[rev-vdW-DF2] monoclinic Pt3TeSSe4 in Cm: density of states within about 0.2 eV of the Fermi energy = 0.222 states/eV per atom
[PET-MAD-S 1.6+D3(BJ) (machine-learned potential)] CdI2-type MgBr2 in P-3m1: softest optical mode frequency at q = 0 (negative if unstable) = 98.46 cm^-1
[DFT-PBE] tetragonal Ni4V8Y in I4/mmm: E_form = -0.1 eV atom⁻¹
[DFT-PBE] monoclinic FeHo2Si2 in C2/m: volume per atom = 19 Å3/atom
[PBE+U] triclinic CoAuTl2F6 in P-1: lattice parameter a = 5.765 Å, b-axis lattice constant = 5.855 Å, c-axis lattice parameter = 6.334 Å
[DFT-HSE06] MoWS4, 2D sheet, -1.5% uniaxial strain in its plane, at right angles to a shortest lattice vector: electron affinity χ = 4.0 eV
[DFT-PBE] Ag2ZnSnTe4 in I-42m: softest optical mode frequency at q = 0 (negative if unstable) = 30.93 cm^-1
[WC] orthorhombic NbZr2N3 in Immm: density of states within about 0.2 eV of the Fermi energy = 0.367 states/eV per atom